Computed values

Calculations on La2AgSi2 in C2/m with r²SCAN yield an elastic constant (C11) of 105 GPa, an elastic constant (C12) of 54.3 GPa, an elastic constant (C13) of 41.0 GPa, an elastic constant (C22) of 128 GPa, an elastic constant (C23) of 47.7 GPa and an elastic constant (C33) of 130 GPa.

Calculations on MgCuAu6 in P4/mmm with r²SCAN yield a plasma frequency of 7.32 eV, a rms Fermi velocity of 10.7 ×10⁵ m/s, a resistivity times mean free path of 10.2 ×10⁻¹⁶ Ω m², a lowest plasma frequency of 7.10 eV, a highest plasma frequency of 7.42 eV and a resistivity times mean free path along best axis of 10.0 ×10⁻¹⁶ Ω m².

Calculations on Ba2CaO3 in P-3m1 with HSE yield a calculated band gap of 3.66 eV.

With r²SCAN, we obtain for Cr3Ni12In in P4/mmm a states at the Fermi level per eV per atom of its element (Cr 3d) of 1.14, a states at the Fermi level per eV per atom of its element (Ni 3d) of 0.93, a states at the Fermi level per eV per atom of its element (In 5s) of 0.039 and a states at the Fermi level per eV per atom of its element (In 5p) of 0.16.

Calculations on Hf3Rh2CuAl3 in P-62m with r²SCAN yield a nearest neighbours (Cu–Al) of 2.48 Å, a nearest neighbours (Rh–Al) of 2.71 Å and a nearest neighbours (Hf–Rh) of 2.75 Å.

Calculations on Ba3Fe2PdO9 in P-3m1 with r²SCAN+U yield a largest spin moment within a sphere of 3.66 μB.

Calculations on La2MgAl in P4/mmm with r²SCAN yield a shear modulus of 21.5 GPa, a Young's modulus of 54.7 GPa, a Poisson ratio of 0.27, a density of 4.61 g/cm³, a hydrostatic bulk modulus of 39.9 GPa and a universal anisotropy index of 3.1.

With r²SCAN, we obtain for SrMgZn3 in P4_2/mmc a permittivity at 633 nm (ε1) of -14 and a permittivity at 633 nm (ε2) of 14.

With r²SCAN+rVV10, we obtain for C12H10N2O5Pb in Cc a distance to the next valence band of 0.00 eV.

With r²SCAN, we obtain for HfRuAl in P-62m a unscreened plasma energy of free electrons of 3.40 eV, a least unscreened plasma energy over polarisations of 3.23 eV, a lowest plasmon of 18.15 eV, a sunlight absorbed by an opaque piece of 46 %, a daylight through a 10 nm film of 21 % and a width of hyperbolic range of 0.00 eV.

Calculations on LaMnNi3Al in P-6m2 with r²SCAN yield a magnetisation of 0.51 T and a spin polarisation at Fermi level of -16 %.

With r²SCAN, we obtain for RaZrV2O8 in P-3m1 an energy of formation of -3.07 eV/atom.

With r²SCAN, we obtain for Mg2Ir2Ge in C2/c a states at Fermi level with spin-orbit coupling of 0.14 per eV per atom.

Calculations on Cs3Ca2Br7 in I4/mmm with r²SCAN with spin–orbit coupling yield a valence spin splitting of 0.00 meV, a valence spin splitting coefficient α of 0.00 eV Å, a conduction spin splitting of 0.00 meV and a conduction spin splitting coefficient α of 0.00 eV Å.

Calculations on LaRh2GaSi in I4mm with r²SCAN yield an interband ε2 (3 eV) of 9.9 and an interband ε2 (5 eV) of 8.4.

With r²SCAN, we obtain for ScCoAl in P-62m a field gradient Vzz (Sc) of -1.17 ×10²¹ V/m², a field gradient's asymmetry (Sc) of 0.34, a quadrupole coupling size (Sc) of 6.22 MHz, a highest NQR line (Sc) of 1.32 MHz, a field gradient Vzz (Al) of -0.85 ×10²¹ V/m² and a field gradient's asymmetry (Al) of 0.28.